pre-reaction complex of the gas-phase protolysis ScBr$_{3}$ + H$_{2}$O$_{2}$ → Sc(OOH)Br$_{2}$ + HBr, multiplicity: singlet by ωB97X-D3(BJ) → entropy at 298 K and 1 bar relative to the separated reactants -146.1 J/(mol K), total Hirshfeld charge on the first reactant's atoms -0.21 e
pre-reaction complex of the gas-phase protolysis Sn(CH$_{3}$O)$_{2}$Cl$_{2}$ + CH$_{3}$OH → Sn(CH$_{3}$O)$_{3}$Cl + HCl, multiplicity: singlet by ωB97X-D3(BJ) → entropy at 298 K and 1 bar relative to the separated reactants -160.7 J/(mol K), total Hirshfeld charge on the first reactant's atoms -0.22 e
product complex of the gas-phase ligand exchange Sb(N(CH3)2)3 + AlCl3 → Sb(N(CH3)2)2Cl + Al(N(CH3)2)Cl2, multiplicity: singlet by ωB97X-D3(BJ) → entropy at 298 K and 1 bar relative to the separated reactants -203.2 J/(mol K), N-Al distance (additional bond between the two reactants) 1.94 Å, N-Al Mayer bond order (additional bond between the two reactants) 0.68, total Hirshfeld charge on the first reactant's atoms 0.32 e
reactant complex of the gas-phase abstraction Ti(CH3)2Cp2 + H → Ti(CH2)(CH3)Cp2 + H2, S = 1/2 by ωB97X-D3(BJ) → entropy at 298 K and 1 bar relative to the separated reactants -57.8 J/(mol K), total Hirshfeld charge on the first reactant's atoms -0.03 e, net spin population on the first reactant's atoms 0.04
pre-reaction complex of the gas-phase protolysis ZrCl$_{3}$F + HF → ZrCl$_{2}$F$_{2}$ + HCl, multiplicity: singlet by ωB97X-D3(BJ) → entropy at 298 K and 1 bar relative to the separated reactants -121.2 J/(mol K), total Hirshfeld charge on the first reactant's atoms -0.13 e
reactant complex of the gas-phase abstraction TiCpCl3 + GeH3 → TiCpCl2 + GeH3Cl, S = 1/2 by ωB97X-D3(BJ) → entropy at 298 K and 1 bar relative to the separated reactants -131.4 J/(mol K), total Hirshfeld charge on the first reactant's atoms 0.03 e, net spin population on the first reactant's atoms 0.05
intermediate of the gas-phase ligand exchange PtH(CH3)(cod) + AlH3 → PtH2(cod) + AlH2(CH3), singlet, with both the old and the new bonds; cod: 1,5-cyclooctadiene by ωB97X-D3(BJ) → entropy at 298 K and 1 bar relative to the separated reactants -160.7 J/(mol K), Pt-Al distance (additional bond between the two reactants) 2.48 Å, Pt-Al Mayer bond order (additional bond between the two reactants) 0.44, total Hirshfeld charge on the first reactant's atoms 0.21 e
the reactant complex of the gas-phase ligand exchange Cu(P(CH3)3)(acac) + SiH2Cl2 → Cu(P(CH3)3)Cl + SiH2ClOC(CH3)(CHC(CH3)(O)), singlet; acac: acetylacetonate by ωB97X-D3(BJ) → entropy at 298 K and 1 bar relative to the separated reactants -191.2 J/(mol K), total Hirshfeld charge on the first reactant's atoms 0.29 e